DFT results

## ordered Ag$_2$CdSi$_{0.5}$Ge$_{0.5}$S$_4$ (space group Pm, no. 6)
Hartree-Fock results
computed smallest direct gap: 8.738 eV

## SnPt$_3$S$_3$Se$_5$ (space group Pm, no. 6), (001) in-plane biaxial strain of -1%
HSE06+D3(BJ) results
computed smallest direct gap: 1.467 eV

## PbCaSn$_2$O$_6$ (space group P4/mmm, no. 123)
GW (G0W0@HSE06) results
computed smallest direct gap: 3.907 eV

## CaHgPH (space group P6$_3$mc, no. 186)
PBEsol+SOC results
computed smallest direct gap: 0.779 eV

## SrHOF (space group P6$_3$mc, no. 186), strained +1.5% in shear between [1$\bar{1}$00] and [11$\bar{2}$0]
HSE06 hybrid DFT results
computed smallest direct gap: 6.610 eV
energy relative to the unstrained cell: 0.213 meV/atom
shear stress: 0.322 GPa

## YAlPAs (space group Cm, no. 8), keeping the SbAlPAs lattice
HSE06 hybrid DFT results
computed smallest direct gap: 0.844 eV
median energy of the optical transitions: 3.682 eV

## Mg$_2$GaVO$_6$ (space group R3, no. 146), keeping the Mg$_2$InVO$_6$ lattice
HSE06 hybrid DFT results
computed smallest direct gap: 3.513 eV
hole mass (harmonic mean over directions): 1.422 m_e

## PtSSe (space group P6$_3$mc, no. 186), keeping the HfSSe lattice
HSE06 hybrid DFT results
computed smallest direct gap: 1.795 eV
hole mass (harmonic mean over directions): 1.096 m_e